We ran DFT (r2SCAN) on rhenium beryllium boride (Re$_{2}$BeB$_{2}$) in P4/mbm and found that its v$_{F}$ (rms) is 5.23 10⁵ m/s, its a-axis plasma energy ħω_p is 2.75 eV, its ħω_p,b is 2.75 eV and its Drude plasma frequency for E ∥ c is 4.07 eV.
We ran DFT (r2SCAN) on Li2BaIr in Cmcm and found that its v$_{F}$ (rms) is 5.21 10⁵ m/s, its a-axis plasma energy ħω_p is 2.86 eV, its ħω_p,b is 2.21 eV and its Drude plasma frequency for E ∥ c is 4.84 eV.
When Laves phase Cu$_{3}$Mg$_{2}$Si is calculated with DFT (r2SCAN), the v$_{F}$ (rms) is 8.48 10⁵ m/s, the a-axis plasma energy ħω_p is 4.58 eV, the ħω_p,b is 4.58 eV and the Drude plasma frequency for E ∥ c is 6.57 eV.
When tantalum tungsten nitride (Ta$_{3}$WN$_{4}$) in P$\bar{6}$m2 is calculated with DFT (r2SCAN), the v$_{F}$ (rms) is 4.51 10⁵ m/s, the a-axis plasma energy ħω_p is 4.47 eV, the ħω_p,b is 4.47 eV and the Drude plasma frequency for E ∥ c is 4.16 eV.
We ran DFT (r2SCAN) on barium magnesium tantalum oxide (Ba$_{2}$MgTaO$_{6}$) in Fm$\bar{3}$m and found that its v$_{F}$ (rms) is 1.90 10⁵ m/s, its a-axis plasma energy ħω_p is 1.81 eV, its ħω_p,b is 1.81 eV and its Drude plasma frequency for E ∥ c is 1.81 eV.
We ran DFT (r2SCAN) on CIn$_{2}$S$_{2}$Ta$_{2}$ in R$\bar{3}$m and found that its v$_{F}$ (rms) is 8.73 10⁵ m/s, its a-axis plasma energy ħω_p is 6.54 eV, its ħω_p,b is 6.54 eV and its Drude plasma frequency for E ∥ c is 2.69 eV.
We ran DFT (r2SCAN) on Ge$_{3}$NV$_{5}$ in P6$_{3}$/mcm and found that its v$_{F}$ (rms) is 1.47 10⁵ m/s, its a-axis plasma energy ħω_p is 1.91 eV, its ħω_p,b is 1.91 eV and its Drude plasma frequency for E ∥ c is 1.95 eV.
We ran DFT (r2SCAN) on AgZn3 in P63/mmc and found that its v$_{F}$ (rms) is 14.66 10⁵ m/s, its a-axis plasma energy ħω_p is 8.84 eV, its ħω_p,b is 8.84 eV and its Drude plasma frequency for E ∥ c is 8.86 eV.
We ran DFT (r2SCAN) on Tm2NiSn6 in Cmmm and found that its v$_{F}$ (rms) is 7.93 10⁵ m/s and its intermediate-to-minimum plasma frequency ratio is 1.8.
We ran DFT (r2SCAN) on the Zn-Ga-Al compound Zn$_{3}$GaAl$_{4}$ in R3m and found that its v$_{F}$ (rms) is 12.24 10⁵ m/s, its a-axis plasma energy ħω_p is 9.26 eV, its ħω_p,b is 9.26 eV and its Drude plasma frequency for E ∥ c is 9.19 eV.
When the W-Al compound WAl$_{4}$ in Cm is calculated with DFT (r2SCAN), the v$_{F}$ (rms) is 3.03 10⁵ m/s, the a-axis plasma energy ħω_p is 2.63 eV, the ħω_p,b is 1.32 eV and the Drude plasma frequency for E ∥ c is 2.70 eV.
We ran DFT (r2SCAN) on the Mg-Ag-Sn compound MgAg$_{2}$Sn in Fm$\bar{3}$m and found that its v$_{F}$ (rms) is 8.91 10⁵ m/s, its a-axis plasma energy ħω_p is 5.63 eV, its ħω_p,b is 5.63 eV and its Drude plasma frequency for E ∥ c is 5.63 eV.
We ran DFT (r2SCAN) on potassium tin sulfide (KSnS$_{2}$) in P6$_{3}$/mmc and found that its v$_{F}$ (rms) is 3.37 10⁵ m/s, its a-axis plasma energy ħω_p is 3.37 eV, its ħω_p,b is 3.37 eV and its Drude plasma frequency for E ∥ c is 1.20 eV.
When AlSi2 in I41/amd is calculated with DFT (r2SCAN), the v$_{F}$ (rms) is 8.27 10⁵ m/s, the a-axis plasma energy ħω_p is 5.30 eV, the ħω_p,b is 5.30 eV and the Drude plasma frequency for E ∥ c is 2.46 eV.
We ran DFT (r2SCAN) on CuSeTe in P3m1 and found that its v$_{F}$ (rms) is 9.47 10⁵ m/s, its a-axis plasma energy ħω_p is 6.82 eV, its ħω_p,b is 6.82 eV, its Drude plasma frequency for E ∥ c is 8.07 eV and its mean in-plane plasma energy ħω_p from r²SCAN is 6.82 eV.
We ran DFT (r2SCAN) on yttrium scandium telluride (YScTe$_{2}$) in P$\bar{3}$m1 and found that its v$_{F}$ (rms) is 4.03 10⁵ m/s, its a-axis plasma energy ħω_p is 2.83 eV, its ħω_p,b is 2.83 eV and its Drude plasma frequency for E ∥ c is 3.71 eV.
We ran DFT (r2SCAN) on β-Ge$_{2}$Mo in I4/mmm and found that its v$_{F}$ (rms) is 5.14 10⁵ m/s, its a-axis plasma energy ħω_p is 2.01 eV, its ħω_p,b is 2.01 eV and its Drude plasma frequency for E ∥ c is 2.57 eV.
We ran DFT (r2SCAN) on CHf$_{2}$Tl MAX phase and found that its v$_{F}$ (rms) is 7.31 10⁵ m/s, its a-axis plasma energy ħω_p is 4.96 eV, its ħω_p,b is 4.96 eV and its Drude plasma frequency for E ∥ c is 1.85 eV.
We ran DFT (r2SCAN) on the Co-Ga-Sn compound CoGaSn in F$\bar{4}$3m and found that its v$_{F}$ (rms) is 6.47 10⁵ m/s, its a-axis plasma energy ħω_p is 6.42 eV, its ħω_p,b is 6.42 eV and its Drude plasma frequency for E ∥ c is 6.42 eV.
When PaCuGe in P63/mmc is calculated with DFT (r2SCAN), the v$_{F}$ (rms) is 1.76 10⁵ m/s.
When Hf3Mo in R-3m is calculated with DFT (r2SCAN), the v$_{F}$ (rms) is 4.01 10⁵ m/s, the a-axis plasma energy ħω_p is 5.38 eV, the ħω_p,b is 5.38 eV and the Drude plasma frequency for E ∥ c is 6.25 eV.
We ran DFT (r2SCAN) on the Cs-Na-Ba compound CsNa$_{4}$Ba in F$\bar{4}$3m and found that its v$_{F}$ (rms) is 3.29 10⁵ m/s, its a-axis plasma energy ħω_p is 1.70 eV, its ħω_p,b is 1.70 eV and its Drude plasma frequency for E ∥ c is 1.70 eV.
When Rb2LiHgF6 in Fm-3m is calculated with DFT (r2SCAN), the v$_{F}$ (rms) is 1.18 10⁵ m/s, the a-axis plasma energy ħω_p is 1.04 eV, the ħω_p,b is 1.04 eV and the Drude plasma frequency for E ∥ c is 1.04 eV.
We ran r²SCAN+rVV10 on Ca2TiNbO6 in P21/c and found that its v$_{F}$ (rms) is 4.21 10⁵ m/s, its ħω_p (minimum over directions) is 3.15 eV, its resistivity–MFP product is 20.6 10⁻¹⁶ Ω m², its ρ$_{0λ}$ along the optimal transport axis is 19.5 10⁻¹⁶ Ω m², its ρλ along the worst axis is 21.7 10⁻¹⁶ Ω m² and its maximum directional plasma frequency ω$_{p}$,max is 3.33 eV.